crystal & symmetry & case & method & remark & result \\
\hline
InAs–GaAs mixed crystal with 47% GaAs and Be impurities at a density of 10^16.6 cm⁻³ (growth conditions: 850 °C, anion share 1) & - & - & r2SCAN & in holes, at the solubility limit & common logarithm of the doping limit per cubic centimetre 19.60 \\
ErPS & Pnma & - & DFT (r2SCAN) & - & cell volume per atom 19.3 Å3/atom \\
PbBaP & P4/nmm & - & DFT (r2SCAN) & - & density 6.12 g/cc; ΔE vs. competing phases -1 meV per atom; cohesive energy 3.60 eV atom⁻¹; density of states at the Fermi energy 0.35 per eV per atom \\
LaTeS & Cmce & - & DFT (r2SCAN) & - & net spin moment 0.00 μ_B/atom \\
cation-initiated In4PAs3 on AlIn3As4 under +2.2% strain & - & - & HSE06 with PBE spin-orbit shift and PBE potential alignment & positive if it keeps its carrier in the second material & valence-band discontinuity ΔEV -0.0499 eV; conduction-band offset ΔEc -0.191 eV \\
NV⁻ in 3C-SiC ([¹³C] = 1.1%, [²⁹Si] = 4.7%) & - & - & PBE (216 sites) and PyCCE & - & isotropic ¹³C hyperfine coupling constant A_iso at C1 53.0 MHz; nuclear memories per centre 0.684; T2* 0.570 µs \\
ScInP2S6 & P-3 & - & HSE06+D3 & - & calculated energy band gap 2.47 eV \\
HgSeSO7 & P21/c & (010) surface & r2SCAN+rVV10 & - & ionization potential (semilocal DFT) 8.84 eV; semi-local DFT electron affinity (EA) 6.20 eV \\